- TlGaBi2 (space group P4/mmm), +1% biaxial strain in the (001) plane: PBEsol mean in-plane stress σ_∥ (positive = tensile) 0.553 GPa
- stannite copper cadmium tin selenide (space group I-42m), +0.5% (001) biaxial strain: PBEsol (remark: doubtful) mean in-plane stress σ_∥ (positive = tensile) 0.287 GPa
- orthorhombic Au2Cu2In3Sn (space group Pmm2), +1% (010) biaxial strain: PBE mean in-plane stress σ_∥ (positive = tensile) 0.382 GPa
- Zn2In2O5 (space group P63/mmc), +3% biaxial strain in the (0001) plane: PBEsol mean in-plane stress σ_∥ (positive = tensile) 7.593 GPa
- tetragonal tantalum tetratelluride (space group P4/mcc), -3.6% (001) biaxial strain: PBEsol mean in-plane stress σ_∥ (positive = tensile) -4.710 GPa
- monoclinic silicon(IV) oxide (space group C2/c), -2.25% (001) biaxial strain: CHGNet 0.3.0 (machine-learned potential) mean in-plane stress σ_∥ (positive = tensile) -1.501 GPa
- orthorhombic ordered W0.5Mo0.5O3 (space group Pmm2), -1.2% (001) biaxial strain: PBE mean in-plane stress σ_∥ (positive = tensile) -4.675 GPa
- BiSbTe2 (space group P3m1), -3.6% biaxial strain in the (0001) plane: vdW-DF-cx mean in-plane stress σ_∥ (positive = tensile) -2.549 GPa
- phenacite-type trigermanium tetranitride, +2% equibiaxial strain in (0001), other strain components zero: PBE mean in-plane stress σ_∥ (positive = tensile) 7.824 GPa
- orthorhombic lead zirconium oxide (space group Amm2), +3% equibiaxial strain in (001), other strain components zero: PBEsol mean in-plane stress σ_∥ (positive = tensile) 9.034 GPa
- monoclinic titanium orthosilicate (space group C2), +1.5% (001) biaxial strain: MACE-MPA-0 (machine-learned potential) mean in-plane stress σ_∥ (positive = tensile) 0.514 GPa
- monoclinic AlInGa2Sb4 (space group Pm), +1.6% (001) biaxial strain: PBE (remark: doubtful: the k-mesh, or the interpolation on it, may be too coarse) mean in-plane stress σ_∥ (positive = tensile) 1.331 GPa